Simulation summary

With r²SCAN+rVV10, we obtain for a free-standing (111) film of 5 cation layers cut from polar orthorhombic (Pca21) ZrO2 (polar axis c, with 1 × (3 O replaced by 2 N) on each face per 46 Å² cell) (remark: not checked against measurements; it may have no barrier to the lower form; only metastable) a mean bond length of N bound to 4 cations (at the polarization's negative face) of 2.13 Å, a mean Bader charge of N bound to 4 cations (at the polarization's negative face) of -1.67 e, a mean bond length of O bound to 2 cations (at the polarization's negative face) of 2.00 Å, a mean Bader charge of O bound to 2 cations (at the polarization's negative face) of -1.31 e, a mean bond length of O bound to 3 cations (at the polarization's negative face) of 2.20 Å and a mean Bader charge of O bound to 3 cations (at the polarization's negative face) of -1.34 e.
With r²SCAN+rVV10, we obtain for a free-standing (110) film of 3 cation layers cut from rock salt (Fm-3m) AlN (bare) (remark: not checked against measurements) a mean bond length of N bound to 4 cations (at the surface) of 2.00 Å and a mean Bader charge of N bound to 4 cations (at the surface) of -2.22 e.
Calculations on a free-standing (100) film of 8 cation layers cut from tetragonal (P42/nmc) HfO2 (indexed on a 3.6 × 3.6 × 5.2 Å cell, with 1 × (3 O replaced by 2 N) on each face per 37 Å² cell) with r²SCAN+rVV10 (remark: not checked against measurements; it may have no barrier to the lower form; only metastable) yield a mean bond length of N bound to 4 cations (inside the film) of 2.14 Å and a mean Bader charge of N bound to 4 cations (inside the film) of -1.69 e.
Calculations on a free-standing Hf₀.₅Zr₀.₅O₂ slab (parent phase: monoclinic P21/c, orientation: (100), cation layers: 6) (hafnium planes alternating with zirconium planes, each surface carrying 2 NH in place of 2 O per 27 Å² cell) with r²SCAN+rVV10 (remark: not checked against measurements) yield a mean bond length of N bound to 4 cations (inside the film) of 2.12 Å and a mean Bader charge of N bound to 4 cations (inside the film) of -1.66 e.